{"formula": "substitutional Cl at the O site in an amorphous HfO2 stack between TaN(001) electrodes with 4.8 extra O/nm²", "case": "2.0 Å from the outermost electrode layer at interface 1, site with 2 Hf + 1 Ta nearest neighbours, areal density 8.0×10¹³ cm⁻²", "xc": "PBEsol", "remark": "one site in one model", "defect-to-electrode electron transfer (Bader charge analysis)": 0.40, "charge state of the Cl atom by Bader charge partitioning [e]": -0.69}
{"formula": "NO on Ni(111)", "xc": "detailed balance with unit sticking on rev-vdW-DF2", "remark": "this method missed its lab check on binding energies", "log10 of the desorption rate constant in s⁻¹ at 200 °C": -10.9, "log10 of the desorption rate constant in s⁻¹ at 300 °C": -6.1, "log10 of the desorption rate constant in s⁻¹ at 400 °C": -2.7}
{"formula": "H3O⁺-assisted cleavage of the Si–O bond by H3PO4 in water for the Si(OSiH3)2F-OSiH3 cluster model of SiO2", "case": "3 extra explicit H2O, [preassociated etchant] = 1 M, associative mechanism", "xc": "ωB97M-V/SMD//B3LYP-D4", "remark": "this method missed its lab check", "electronic energy of the product complex relative to the isolated reactants [kJ/mol]": -30.7}
{"formula": "ZrO2:Ni (Pca2₁, 6.25% cation-site substitution, 3.12% of O sites vacant for charge balance)", "case": "stress-free, one Zr30Ni2O62 SQS, homogeneous ferroelectric reversal, oxygen shifting across the cation planes via the Pbcm phase", "xc": "PBEsol", "remark": "not checked against measurements", "polarisation switching barrier [meV per formula unit]": 139.3, "energy difference between the reversed and initial states at fixed dopant positions [meV per formula unit]": 26.8, "Ps = ΔP/2 along the c axis [μC/cm2]": 70.4}
{"formula": "TaF5/Si(100)-p(2×2), clean surface with buckled dimers", "case": "adsorbed as the whole molecule, 0.85 per square nanometre", "xc": "r2SCAN+rVV10", "remark": "partly dissociated, with a bond stretched by over 18%", "d_min(Ta_ads-Si_surf) [Å]": 2.70, "d_min(F_ads-Si_surf) [Å]": 1.71, "largest Δd(Ta-F) on adsorption [Å]": 0.450}
{"formula": "hydroxylated α-Al2O3(0001), with 15.3 bridging OH per nm²", "case": "reaction O-H* + Ru(EtCp)2 → O-Ru(EtCp)* + EtCpH (first ligand exchange), 1.37 nm² cell", "xc": "RPBE//r2SCAN+rVV10", "remark": "r2SCAN+rVV10 missed its lab check on barriers", "activation barrier from the adsorbed state [eV]": 3.89, "apparent activation energy (TS relative to the separated reactants) [eV]": 4.35, "reverse reaction barrier relative to the adsorbed product state [eV]": 0.67}
{"formula": "Mo(cyclo[C(CHCH3)CHCHCHCH])(EtCp) adsorbed on Mo(110)", "xc": "rev-vdW-DF2", "remark": "this method missed its lab check", "formation energy with Mo(s), CH4(g) and H2(g) as reference states [eV]": 10.29}
{"formula": "GaN (P63mc) with Si on 2.78% of the N sites (1.2×10²¹ cm⁻³)", "case": "periodic array of neutral dopants, at the undoped r2SCAN lattice, no spin-orbit coupling", "xc": "LAK on r2SCAN geometries", "remark": "not checked against measurements", "ΔE_CBM (doped minus undoped, host cores aligned) [eV]": 0.117, "Bloch character retained by the conduction band edge [%]": 93, "projection of the CBM state onto Si [%]": 0.8, "exchange splitting of the conduction band minimum (minority minus majority spin) [eV]": 0.018}
{"formula": "reaction of aqueous [Pb(H2O)6]2+ with Cl- to form [PbCl(H2O)3]+ and 3 H2O", "xc": "ωB97M-V/SMD//B3LYP-D4 with no outer waters", "remark": "this method missed its lab check; the method's mean absolute error on like measurements is 8.1 log units", "log K for binding at 25 °C": 10.3, "ΔrG° at 25 °C [kJ/mol]": -59.0}
{"formula": "N-vacancy defect near the interface of pseudomorphically strained Al0.25Ga0.75N on GaN(0001)", "case": "6.0 Å into Al0.25Ga0.75N from interface 1, the Ga-polarity (0001) surface of GaN adjoining Al0.25Ga0.75N, 1 Al + 3 Ga first neighbours", "xc": "HSE06", "remark": "one site in one model; this method missed its lab check", "thermodynamic charge-state transition energy (+3/+1) from the valence band top of GaN [eV]": 0.62, "trap depth below the GaN conduction band edge, +3/+1 transition [eV]": 2.59, "thermodynamic charge-state transition energy (+3/+1) from the valence band top of Al0.25Ga0.75N [eV]": 0.78, "trap depth below the Al0.25Ga0.75N conduction band edge, +3/+1 transition [eV]": 2.93}
{"formula": "F-loss channel forming TaF2(NH2)⁻ in DEA to gaseous TaF3(NH2)", "xc": "PBE0-D3(BJ)//ωB97X-D3(BJ)", "remark": "not checked against measurements", "thermochemical threshold at 0 K [eV]": 5.18}
{"formula": "amorphous In-Ga-Zn oxide (In:Ga:Zn = 5:1:3)", "case": "In atom (neighbours O at 2.07, 2.18, 2.19, 2.29 and 2.47 Å; H at 1.83 Å; nearest metal Zn at 2.86 Å; 1.83 Å from the defect) at interstitial H (charge -1; as H on metal; nearest metals In at 1.8 Å, Zn at 1.9 Å, In at 2.3 Å, Ga at 2.5 Å and Zn at 3.4 Å)", "xc": "LAK ΔSCF on r2SCAN geometries", "remark": "not checked against measurements; a learned potential made the glass; usually not the lowest form at this charge; without the cell's charged background, about 0.2 eV higher per unit of positive charge", "In 3d chemical shift in binding energy, referenced to the average of all In sites in the defect-free film [eV]": 0.02}
{"formula": "substitutional N at the O site in amorphous InGaZnO4", "case": "at an O site originally bonded to Ga at 1.92 Å, Zn at 2.00 Å, Ga at 2.11 Å, In at 2.25 Å", "xc": "HSE06", "remark": "a learned potential made the glass; not checked against measurements, and a related check on crystals missed; the RPA puts such levels lower in energy; one site in one model", "(+1/−1) transition level below the conduction band [eV]": 1.01}
{"formula": "amorphous HfO2 with 6.7 OH per nm²", "case": "reaction MoO2Br2 → MoO2Br* + Br*, 1.19 nm² cell", "xc": "optB88-vdW//r2SCAN+rVV10", "remark": "r2SCAN+rVV10 missed its lab check on barriers; a lower path may exist; one patch of a glass that a learned potential made; other bonds change too; the saddle may be that of another motion", "Ea from the adsorbed state [eV]": 0.56, "apparent barrier (transition state vs. separated reactants) [eV]": -1.21}
{"formula": "(10-10) face of wurtzite-phase ZnO, initially adsorbate-free, following hydrogen uptake of 1.5 atoms/nm²", "case": "in-plane supercell area: 1.34 nm2", "xc": "r2SCAN+rVV10", "remark": "from a provisional projection", "ICOHP_avg,before of retained O–Zn back bonds for surface O that ends up bonded to 1 added H [eV]": -2.56, "avg. ICOHP (O–Zn back bonds, intact), after modification, surface O bound to 1 added H [eV]": -1.57}
{"formula": "the aqueous cleavage of the Si-Sn bond of SiF3-SnH3 (a cluster model of SiGeSn) by OH⁻", "case": "3 further explicit waters, etchant at 1 mol/L, associative path", "xc": "DLPNO-CCSD(T)/CBS//B3LYP-D4 plus ωB97M-V/SMD solvation", "remark": "this method missed its lab check; in ωB97M-V/SMD it lies below a neighboring minimum, so is no barrier from that side", "ΔG(isolated reactants → H-transfer TS4) at 25 °C [kJ/mol]": -67.7}
{"formula": "surface reaction hfac(ads) + N2H4(ads) → Hhfac(ads) + NH2NH(ads) on Cu(111)", "case": "Hhfac: hexafluoroacetylacetone (enol), hfac: hexafluoroacetylacetonate", "xc": "RPBE//rev-vdW-DF2", "remark": "not checked against measurements", "energy of reaction with all species adsorbed separately [eV]": 0.04}
{"formula": "Si dangling bond backed by two Si and one Ge near the interface of the HfO2/SiO2 stack on Si0.5Ge0.5(001) strained to Si", "case": "0.5 Å into the Si0.5Ge0.5 from interface 1, the upper (001) face of Si0.5Ge0.5 against SiO2, total charge 0, reaction: Si• + H2 → Si-H + H", "xc": "r2SCAN+rVV10", "remark": "one path at one site in one model; the bonds that change differ from those named; the released atom ends up bonded, not free; the same calculation in HSE06 missed its lab check", "energy of the reaction-path starting point relative to the neutral dangling bond and H2 at infinite separation [eV]": -0.35, "ETS relative to neutral DB + H2(g) [eV]": 1.10, "ΔEFS vs. DB⁰ + H2(g) [eV]": -0.14, "reaction energy referenced to isolated reactants, with the products fully separated [eV]": 1.18}
{"formula": "H-covered Si0.5Ge0.5(100) surface (2×1, 1 H on each dimer atom)", "case": "etch step (*Ge)2(*GeH)Si(OH) + H2O(g) + H2O(g) → (*Ge)(*GeH)Si(OH)2 + *GeH + H2O(g) (H2O breaking the Si-Ge back bond, with a second H2O as the proton's relay), cleavage of the 2.39 Å bond of the Si initially coordinated by O at 1.66 Å and Ge at 2.39, 2.39 and 2.46 Å, cell area 1.22 nm²", "xc": "r2SCAN+rVV10", "remark": "one random arrangement of the alloy", "Si-O distance at the transition state (a bond that the reaction forms) [Å]": 1.70, "O-H distance at the transition state (a bond that the reaction forms) [Å]": 1.02, "Ge-H distance at the transition state (a bond that the reaction forms) [Å]": 1.83, "O-H distance at the transition state (a bond that the reaction breaks, shorter of two) [Å]": 1.20, "O-H distance at the transition state (a bond that the reaction breaks, longer of two) [Å]": 1.52, "scissile Si–Ge bond length in the transition structure [Å]": 3.50}
{"formula": "short-circuited Mo(110)/Hf0.5Zr0.5O2(001)/Mo(110) capacitor with a polar Pca2_1 film", "case": "8 cation planes thick, ordered alloy, bcc Mo strained to fit the film, abrupt single-domain model, polarization counted from cubic fluorite, with 1/2 F added for each outermost cation at its top interface, polarized toward the top interface, at the interface that the polarization points toward", "xc": "r2SCAN+rVV10", "remark": "not checked against measurements", "interplanar distance from the film's interfacial cation layer to the nearest electrode plane [Å]": 2.73, "Δz_buckling (first electrode layer) [Å]": 0.32, "electrode Bader charge (half nearest the interface) [e/nm²]": 1.86, "avg. Bader charge, outermost film F [e]": -0.81, "avg. Bader charge, outermost film O [e]": -1.26, "maximum vertical offset Δz of the film's F from its outermost cations (positive toward the electrode) [Å]": 0.20}
{"formula": "gas-phase dissociative ionization e⁻ + TeCl(NHMe) → Te(NHMe) + Cl⁺ + 2 e⁻", "xc": "B2GP-PLYP-D3(BJ)//ωB97X-D3(BJ)", "remark": "not checked against measurements", "thermochemical threshold at 0 K [eV]": 15.59}
{"formula": "4H-carborundum", "case": "point defect N_i, 4H polytype, charge +1, on the C site with 4 Si at 1.88 to 1.90 Å, atom: Si with 1 N at 1.77 Å and 3 C at 1.83 to 1.89 Å, 1.8 Å from the defect", "xc": "PBEsol ΔSCF on r2SCAN geometries", "remark": "such values missed their lab check; the frozen core may make Si's shifts 10 to 20% too large", "Si 2p BE shift referenced to the same crystallographic site in the pristine host [eV]": 0.85, "Si 2p XPS chemical shift vs. the mean of all silicon sites in the defect-free crystal [eV]": 0.83}
{"formula": "amorphous In-Ga-Zn oxide (In:Ga:Zn = 1:3:2)", "case": "In atom (with a share of the trapped electrons; neighbours O at 2.07, 2.11, 2.14 and 2.50 Å; nearest metal Ga at 2.78 Å; 1.57 Å from the defect) at an O vacancy (charge 0; the missing O was bonded to 2 In and 1 Ga; nearest metals In at 1.6 Å, Ga at 1.9 Å, In at 2.0 Å, Ga at 3.2 Å and Ga at 3.2 Å)", "xc": "HSE06 on r2SCAN geometries", "remark": "such values missed their lab check, which had only other elements; a learned potential made the glass", "¹¹⁵In C_Q [MHz]": -182, "asymmetry parameter of the nuclear quadrupole interaction": 0.50}
{"formula": "interstitial O2 in amorphous InGaZnO_x (In:Ga:Zn = 1:1:4)", "case": "mean over sites beside voids", "xc": "HSE06", "remark": "a learned potential made the glass; not checked against measurements, and a related check on crystals missed", "(0/−2) transition level below the conduction band [eV]": 0.60, "(0/−1) acceptor level below the conduction band [eV]": 0.85, "(−1/−2) double acceptor level below the conduction band [eV]": 0.35}